DFT results

Formula, Symmetry, Case, Functional, Result
Li3HF2, P-3m1, -, LAK, theoretical bandgap energy 6.2 eV
magnesium carbodiimide, R-3m, under biaxial strain of +0.5% in the (11-20) plane, GGA-PBEsol, atomic volume 11 A^3/atom
ScPtCu, I4mm, -, r²SCAN, ab-plane ρ × λ 13.81 10⁻¹⁶ Ω m²; ρλ along the c-axis 10.51 10⁻¹⁶ Ω m²
MgZnCdO3, P1, -, r²SCAN, static dielectric constant ε0 8